Calculated properties

At the HSE level, a Sc–vacancy defect pair (Sc_Mg–V_Mg) in cubic magnesium oxide (Fm-3m) (charge +1, spin 1, about C2v symmetry, nucleus: O with 6 Mg at 2.08 to 2.14 Å, 2.94 Å from the atom with the most spin, mean of 4 alike) (remark: HSE06, which gave the structure, may spread the hole too far) shows a spin-up minus spin-down p occupation in the atom's PAW sphere of 0.025 electrons. At the r2SCAN on HSE06 geometries level, an Al–N defect pair (Al_B–N_B) in h-boron nitride (q = -1, S = 1/2, approximately C1 symmetry, experimental lattice) (remark: this charge is never the stable one; a lower, rearranged state exists) shows an integrated spin density summed over all Al sites of 0.25 electrons, an integrated spin density summed over all B sites of 0.48 electrons and an integrated spin density summed over all N sites of 0.27 electrons.